First-principles data

According to HSE06, LiWSbO6 in Pbcn has a magnetization M of 0.00 μB per atom.
At the r2SCAN level, Sr₂WO₄S in P2/c shows a density of 4.85 g cm⁻³, an E_hull (compound itself excluded from the hull) of 77 meV/atom and an atomisation energy per atom of 5.94 eV atom⁻¹.
According to r2SCAN, BaGd2O4 in Pnma has a largest site-resolved magnetic moment of 6.85 μ_B, a magnetization of 0.00 T and a min(E_non-FM) − E_FM of -3 meV per magnetic atom.
According to r2SCAN+rVV10, BiGeS₄ in P-1 has a cell volume per atom of 25.1 Å3/atom.
According to r2SCAN, ErMn₃B₂ in P6/mmm has a shear modulus of 115 GPa and a modulus of elasticity of 270 GPa.
According to r2SCAN, RbSmGaH₇ in P-1 (remark: 4f moments left out) has a magnetization M of 0.00 μB per atom.
At the r2SCAN level, CoNi₃Pt₂ in P4/mmm shows a formation energy per atom of -0.05 eV atom⁻¹.
At the r2SCAN level, Cr₃PoTe₃ in Cm shows a magnetic anisotropy field μ₀H_K calculated self-consistently with r²SCAN of 4.3 T, a dimensionless magnetic hardness calculated self-consistently with r²SCAN of 1.81, an upper bound on (BH)_max from self-consistent r2SCAN of 84 kJ/m³ and a magnetization μ_0M (r2SCAN) of 0.65 T.
According to r2SCAN+DMFT at 600 K with a fixed double counting, paramagnetic, HfMnB₄ in P6/mmm has a band gap of the paramagnetic state from DMFT of 0.0 eV, a maximum root-mean-square z component of the instantaneous local moment in DMFT of 2.53 μ_B and a DMFT local moment m_loc on long timescales of 1.83 μ_B.
According to r2SCAN+U, LiCrHB₂O₆ in C2/c has a shear modulus of 93 GPa and a modulus of elasticity of 234 GPa.
At the r2SCAN+U+rVV10 level, Bi2VO4 in C2/m shows a formation energy per atom of -1.71 eV atom⁻¹.
According to r2SCAN, Mg₂Sc₂O₅ in P2/m has a cell volume per atom of 11.3 Å3/atom.
According to r2SCANh, LiAgMgSiS₄ in Pc has a magnetization M of 0.00 μB per atom.
According to r2SCAN, a (10-10)-oriented Ni₂Mo₃O₈ surface in P6₃mc has a specific surface energy of 1.85 J m-2.
At the r2SCAN level, Ca₅NiPd₂N₂ in P4/mmm shows a cell volume per atom of 19.2 Å3/atom.
According to r2SCAN, a (211)-oriented platinum(II) sulfate surface in Im-3m has an ionization potential of 6.08 eV.
According to r2SCAN+rVV10, TaPtTe3 in C2/m has a calculated electronic band gap of 0.00 eV.
At the r2SCAN level, SrSnC in Cmmm shows a density of 4.98 g cm⁻³, an E_hull (compound itself excluded from the hull) of 575 meV/atom, an atomisation energy per atom of 4.18 eV atom⁻¹ and a density of states at the Fermi level of 0.14 per eV per atom.
At the r2SCAN+U level, Mg₁₀Mn₉FeGe₁₀O₄₀ in R-3m (remark: the magnetic order is undecided) shows a largest site-resolved magnetic moment of 4.20 μ_B and a magnetization of 0.00 T.
According to r2SCAN+U, NiMnF4 in I41md has a cell volume per atom of 12.1 Å3/atom.
At the r2SCAN+U level, the (10-14) surface of Mn3Ti2TcO9 in P3c1 (remark: may be polar) shows a specific surface energy of 1.44 J m-2.
At the r2SCAN level, LaNbSn₂ in I4₁/amd shows a magnetization M of 0.00 μB per atom.
According to r2SCAN, Mn₃C₂ in Cmcm has a largest site-resolved magnetic moment of 2.48 μ_B, a magnetization of 1.80 T, a magnitude of the spin polarization at the Fermi level of 19 % and a min(E_non-FM) − E_FM of 21 meV per magnetic atom.
At the r2SCAN level, Bi₂GeSe₅ in Pnma shows a magnetization M of 0.00 μB per atom.